DFT results

formula & space group & method & remark & result \\
\hline
orthorhombic Y$_{2}$IrPtAl$_{4}$ & Amm2 & DFT (r2SCAN) & metallic, and in good metals electrons carry most of the heat & B/G 1.89; longitudinal sound velocity v$_{L}$ 4.88 km/s; shear-wave speed c$_{s}$ 2.72 km/s; Debye-averaged speed of sound 3.03 km/s; Debye temp. 337 K; κ$_{ph}$,min 0.80 W/(m K) \\
monoclinic Cs$_{2}$MgBe$_{2}$Se$_{4}$ & C2/m & hybrid DFT (HSE06) & - & calculated electronic band gap 3.36 eV \\